Simulation summary

compound  space group  theory  max. thickness-shear k² [%]  maximum effective transverse piezoelectric coefficient e31,f [C/m2]  maximum energy harvesting figure of merit [GPa]
CuInSnSe4  I-4  r2SCAN+rVV10 and r2SCAN  2.0  0.27  0.65
GaOF  P4_12_12  r2SCAN  0.0  0.05  0.03